Computed values

PBEsol+DMFT run on MgTiFe4 (F-43m), neutral Ti monovacancy, cell size N_atoms = 24 finished: maximum PM-phase persistent d-shell moment = 1.461 μ_B, maximum instantaneous local moment of a d shell = 2.208 μ_B
LDA+U run on CoCuC8N12 (Cmmm) (remark: not the ground state; doubtful) finished: largest local spin magnetic moment μ_spin = 2.395 μ_B
r²SCAN run on La5Ag2Sb (I4/mcm), neutral Ag monovacancy, supercell size: 32 atoms, reference: pure elements finished: formation enthalpy = 1.04 eV
r2SCAN+rVV10 run on InGa2AlO6(001) surface (C2/c), 7.8 Å thick layer finished: theoretical band-gap energy = 1.88 eV
r²SCAN run on cadmium selenide(001) surface (P42/mnm), 4.3 Å thick layer finished: EA = 3.53 eV [experiment: CdSe (P63mc): electron affinity = 4.95 eV (approximate value)]
PBEsol+DMFT run on Ta5TiC5Si (Cm), neutral interstitial H, cell size N_atoms = 36 finished: maximum PM-phase persistent d-shell moment = 0.046 μ_B, maximum instantaneous local moment of a d shell = 1.521 μ_B
HSE run on InGa4P4Sb(100) surface (Imm2), 7.9 Å thick layer finished: theoretical lowest direct band-gap energy E_dir = 1.795 eV
HSE run on Ta2Se3 (P21/m), (010) surface, 6.7 Å film finished: density of states N(E) averaged over approximately E_F ± 0.2 eV = 0.202 states/eV per atom
HSE run on In4NP2As(010) surface (Cm), 4.0 Å thick layer (remark: doubtful: it includes the strain energy of another functional's geometry) finished: surface energy = 0.44 J/m2
HSE run on YPt2Cu2 (I4/mmm), neutral Pt monovacancy, supercell size: 25 atoms, reference: pure elements (remark: doubtful: it includes the strain energy of another functional's geometry) finished: formation enthalpy = 1.55 eV
GGA-PBEsol run on Ti4Ni7Ge6 (Im-3m), Mn substituting for Ni (6-fold site), 1 in 14 finished: substitutional energy = -0.17 eV
DFT-LDA run on MgCd5S6 (P3m1), Se-on-S substitution (site 2 of 6), 1/18 substitution (remark: doubtful: it includes the strain energy of another functional's geometry) finished: substitutional energy = 0.32 eV